According to r²SCAN + T-matrix and Boltzmann transport, Sn on Ga's site in β-Ga2O3 (C2/m) (octahedral Ga site, charge +1, no free-carrier scattering, 1e20 defects/cm³) (remark: this method missed its lab check on dopants that give free carriers; the defect's scattering is probably a little low) has a mean phonon-defect scattering rate τ⁻¹ at a frequency of 1.5 THz of 0.54 ns⁻¹, a mean phonon-defect scattering rate τ⁻¹ at a frequency of 2 THz of 2.3 ns⁻¹, a mean phonon-defect scattering rate τ⁻¹ at a frequency of 3 THz of 15 ns⁻¹, a mean phonon-defect scattering rate τ⁻¹ at a frequency of 4 THz of 36 ns⁻¹ and a mean phonon-defect scattering rate τ⁻¹ at a frequency of 6 THz of 27 ns⁻¹.
According to PBEsol (partly with r²SCAN force constants) + T-matrix and Boltzmann transport, hydrogen substituting for oxygen (H_O) in monoclinic hafnium oxide (three-coordinate oxygen site, charge state +1, defect density 1 × 10^20 cm^-3, without electron-phonon scattering) (remark: the same calculation in r2SCAN missed its lab check on dopants that give free carriers; the defect's scattering is probably a little low; the host's anharmonic force constants fit less well than usual) has a mean phonon-defect scattering rate τ⁻¹ at a frequency of 1.5 THz of 1.2 ns⁻¹, a mean phonon-defect scattering rate τ⁻¹ at a frequency of 2 THz of 4.3 ns⁻¹, a mean phonon-defect scattering rate τ⁻¹ at a frequency of 3 THz of 18 ns⁻¹, a mean phonon-defect scattering rate τ⁻¹ at a frequency of 4 THz of 26 ns⁻¹, a mean phonon-defect scattering rate τ⁻¹ at a frequency of 6 THz of 44 ns⁻¹ and a mean phonon-defect scattering rate τ⁻¹ at a frequency of 8 THz of 59 ns⁻¹.
At the HSE06 (partly with r²SCAN force constants) + T-matrix and Boltzmann transport level, chromium substituting for silicon (Cr_Si) in 3C-silicon carbide (charge q = 0, 2S = 2, n_def = 1×10²⁰ cm⁻³) (remark: the same calculation in r2SCAN missed its lab check; leaves out scattering by the defect's spin or reorientation; from a small supercell, whose images affect the defect strongly) shows a mean phonon-defect scattering rate τ⁻¹ at a frequency of 2 THz of 0.12 ns⁻¹, a mean phonon-defect scattering rate τ⁻¹ at a frequency of 3 THz of 0.72 ns⁻¹, a mean phonon-defect scattering rate τ⁻¹ at a frequency of 4 THz of 3.2 ns⁻¹, a mean phonon-defect scattering rate τ⁻¹ at a frequency of 6 THz of 91 ns⁻¹, a mean phonon-defect scattering rate τ⁻¹ at a frequency of 8 THz of 120 ns⁻¹ and a mean phonon-defect scattering rate τ⁻¹ at a frequency of 12 THz of 56 ns⁻¹.
According to PBEsol (partly with r²SCAN force constants) + T-matrix and Boltzmann transport, boron at an interstitial site (B_i) in beta-silicon nitride (defect charge +1, concentration 1e20 cm⁻³, carrier-phonon scattering not included) (remark: the same calculation in r2SCAN missed its lab check on dopants that give free carriers; the defect's scattering is probably a little low; this method makes the pure crystal's conductivity far too high) has a mean phonon-defect scattering rate τ⁻¹ at a frequency of 2 THz of 1.2 ns⁻¹, a mean phonon-defect scattering rate τ⁻¹ at a frequency of 3 THz of 15 ns⁻¹, a mean phonon-defect scattering rate τ⁻¹ at a frequency of 4 THz of 71 ns⁻¹, a mean phonon-defect scattering rate τ⁻¹ at a frequency of 6 THz of 75 ns⁻¹, a mean phonon-defect scattering rate τ⁻¹ at a frequency of 8 THz of 120 ns⁻¹ and a mean phonon-defect scattering rate τ⁻¹ at a frequency of 12 THz of 120 ns⁻¹.
According to HSE06 (partly with r²SCAN force constants) + T-matrix and Boltzmann transport, C on In's site in zinc-blende InP (F-43m) (neutral, 1 unpaired electron, C relaxed off the site, 1e20 defects/cm³) (remark: the same calculation in r2SCAN missed its lab check; leaves out scattering by the defect's spin or reorientation) has a mean phonon-defect scattering rate τ⁻¹ at a frequency of 0.5 THz of 0.079 ns⁻¹, a mean phonon-defect scattering rate τ⁻¹ at a frequency of 1 THz of 1.8 ns⁻¹, a mean phonon-defect scattering rate τ⁻¹ at a frequency of 1.5 THz of 19 ns⁻¹, a mean phonon-defect scattering rate τ⁻¹ at a frequency of 2 THz of 56 ns⁻¹ and a mean phonon-defect scattering rate τ⁻¹ at a frequency of 3 THz of 96 ns⁻¹.
According to PBEsol (partly with r²SCAN force constants) + T-matrix and Boltzmann transport, V on Al's site in wurtzite AlN (P63mc) (neutral, 2 unpaired electrons, 1e20 defects/cm³) (remark: the same calculation in r2SCAN missed its lab check; leaves out scattering by the defect's spin or reorientation) has a mean phonon-defect scattering rate τ⁻¹ at a frequency of 2 THz of 0.55 ns⁻¹, a mean phonon-defect scattering rate τ⁻¹ at a frequency of 3 THz of 6.0 ns⁻¹, a mean phonon-defect scattering rate τ⁻¹ at a frequency of 4 THz of 120 ns⁻¹, a mean phonon-defect scattering rate τ⁻¹ at a frequency of 6 THz of 130 ns⁻¹, a mean phonon-defect scattering rate τ⁻¹ at a frequency of 8 THz of 71 ns⁻¹ and a mean phonon-defect scattering rate τ⁻¹ at a frequency of 12 THz of 48 ns⁻¹.
At the r²SCAN + T-matrix and Boltzmann transport level, aluminum substituting for zinc (Al_Zn) in zincite (zinc oxide) (defect charge +1, concentration 1e20 cm⁻³, carrier-phonon scattering not included) (remark: this method missed its lab check on dopants that give free carriers; the defect's scattering is probably a little low; the longest shear waves are probably too slow) shows a mean phonon-defect scattering rate τ⁻¹ at a frequency of 0.5 THz of 0.025 ns⁻¹ and a mean phonon-defect scattering rate τ⁻¹ at a frequency of 1 THz of 0.32 ns⁻¹.
According to PBEsol (partly with r²SCAN force constants) + T-matrix and Boltzmann transport, magnesium substituting for aluminum (Mg_Al) in α-alumina (R-3c) (defect charge -1, concentration 1e20 cm⁻³, carrier-phonon scattering not included) (remark: the same calculation in r2SCAN missed its lab check on dopants that give free carriers; the defect's scattering is probably a little low) has a mean phonon-defect scattering rate τ⁻¹ at a frequency of 2 THz of 0.047 ns⁻¹, a mean phonon-defect scattering rate τ⁻¹ at a frequency of 3 THz of 0.25 ns⁻¹, a mean phonon-defect scattering rate τ⁻¹ at a frequency of 4 THz of 0.86 ns⁻¹, a mean phonon-defect scattering rate τ⁻¹ at a frequency of 6 THz of 7.2 ns⁻¹, a mean phonon-defect scattering rate τ⁻¹ at a frequency of 8 THz of 25 ns⁻¹ and a mean phonon-defect scattering rate τ⁻¹ at a frequency of 12 THz of 64 ns⁻¹.